First-principles data

r²SCAN+rVV10 gives one Kr atom in GeS₂ with an amorphous structure (at the saddle point of the hop through one cell's limiting aperture, centered 2.32 Å from the closest atom of the undeformed glass, nearest contact Kr–S 3.10 Å) (remark: a learned potential made the glass) a harmonic wavenumber of the guest with the glass held still (highest mode) of 100 cm-1 and a harmonic wavenumber of the guest with the glass held still (2nd highest mode) of 90 cm-1.
r²SCAN+rVV10 predicts that one triplet O2 molecule in amorphous SiOₓ with x = 1.5 (modelled as Si44O66) (at one cell's bottleneck, in a ring of 7 Si and 7 O atoms, centred 2.32 Å from the nearest atom of the undisturbed glass, closest contact O to O 2.50 Å, at the transition state) (remark: the glass is a bond-switching model; the search can miss sites where the gas takes an electron or reacts) has a harmonic wavenumber of the guest with the glass held still (highest mode) of 1610 cm-1, a harmonic wavenumber of the guest with the glass held still (2nd highest mode) of 280 cm-1, a harmonic wavenumber of the guest with the glass held still (3rd highest mode) of 260 cm-1, a harmonic wavenumber of the guest with the glass held still (4th highest mode) of 170 cm-1 and a harmonic wavenumber of the guest with the glass held still (5th highest mode) of 110 cm-1.
r²SCAN+rVV10 predicts that one H2O molecule in B-doped silica glass with B/Si = 4/15 (simulated as Si₃₀B₈O₇₂) (at one cell's bottleneck, in a ring of 6 Si, 4 B and 10 O atoms, centred 1.55 Å from the nearest atom of the undisturbed glass, closest contact H to O 1.86 Å, at the transition state) (remark: the glass is a bond-switching model; a lower path may be missing) has a harmonic wavenumber of the guest with the glass held still (highest mode) of 3780 cm-1, a harmonic wavenumber of the guest with the glass held still (2nd highest mode) of 3670 cm-1, a harmonic wavenumber of the guest with the glass held still (3rd highest mode) of 1620 cm-1, a harmonic wavenumber of the guest with the glass held still (4th highest mode) of 610 cm-1, a harmonic wavenumber of the guest with the glass held still (5th highest mode) of 420 cm-1 and a harmonic wavenumber of the guest with the glass held still (6th highest mode) of 310 cm-1.